Simulation summary

Compound, Symmetry, Case, Theory, Result
monoclinic PtPdCu2, C2/m, "(010) facet, d_slab = 6.8 Å", DFT (PBE), mean nearest-neighbor separation 2.588 Å; separation of the film's two opposite outermost atomic planes 5.427 Å; shortest interatomic distance d_min 2.552 Å
MnS, Fm-3m, -, DFT (PBE), net magnetization 2.35 Bohr magnetons per atom
tetragonal GeSiO4, P-421m, "(001) facet, d_slab = 16.7 Å", DFT (PBE), conduction band minimum below the vacuum level 5.33 eV
rhombohedral CdHgSeTe, R3m, -, DFT (PBE), computed gap between the highest occupied and lowest unoccupied levels 0.000 eV